When a defect pair of tungsten replacing hafnium and carbon replacing oxygen in monoclinic HfO2 (space group P21/c, #14) (charge -1, spin 1/2, on the O site with 4 Hf at a mean 2.20 Å, about C1 symmetry, nucleus: Hf with 6 O at 2.06 to 2.24 Å and 1 C at 2.29 Å, 3.53 Å from the atom with the most spin) is calculated with PBEsol on HSE06 geometries (remark: hardly checked against measurements for such a metal; the isotropic part lacks core polarization), the ¹⁷⁷Hf Fermi contact hyperfine interaction is -5.64 MHz and the axial part (A∥ − A_iso)/2 of the ¹⁷⁷Hf hyperfine tensor is -0.62 MHz.